Formula	Symmetry	Case	Theory	Remark	Result
NiIrSi2 (110)	Pmm2	6.7 Å thick film	PBE	-	work function 4.82 eV
GaBAs2 (11-20)	R3m	7.5 Å thick film	PBE+D3(BJ)	doubtful: it includes the strain energy of another functional's geometry	surface energy 0.75 J/m²
Sc3Zn2InO8	Cm	neutral Sc vacancy (site 1 of 3), 28-atom cell, from the pure elements	PBE	doubtful: it includes the strain energy of another functional's geometry	defect formation energy 12.06 eV
T′-La2CuO4	I4/mmm	(100) surface, 8.0 Å film	PBE	doubtful	density of states within about 0.2 eV of the Fermi level 0.399 states/eV per atom
rutile VO2 (001)	P42/mnm	7.0 Å thick film	PBE	-	density of states within about 0.2 eV of the Fermi level 0.447 states/eV per atom; spin polarisation near the Fermi level 90.68 %; largest spin moment on one atom 0.936 μB
w-BN (10-10)	-	8.8 Å thick film	PBEsol	-	mean distance to the nearest neighbour 1.497 Å; distance between the film's outermost nuclei 7.215 Å; shortest distance between two atoms 1.391 Å
W2Ti (0001)	P-3m1	11.0 Å thick film	LDA	doubtful: it includes the strain energy of another functional's geometry	surface energy 4.29 J/m²
In4AlP4As	Cm	-	PET-OMat-S+D3(BJ) (machine-learned potential)	-	volume 24.9 Å³ per atom